First-principles data

bare TiN(100), inhibitor layer of p-toluidine (bound by toluidine → C7H8N* + ½ H2), 1.78 nm² cell by rev-vdW-DF2//r²SCAN+rVV10 (remark: r2SCAN+rVV10 missed its lab check on layers' densities and losses) -> full-layer coverage, until sites run out or further molecules gain over 0.8 eV less than the first 4.5 molecules per nm²
clean (110) surface of molybdenum, inhibitor layer of hexanethiol (bound by HexSH → C6H13S* + ½ H2), 1.54 nm² periodic slab model by optB88-vdW//r²SCAN+rVV10 (remark: r2SCAN+rVV10 missed its lab check on layers' densities and losses) -> full-layer coverage, until sites run out or further molecules gain over 2.0 eV less than the first 5.9 molecules per nm²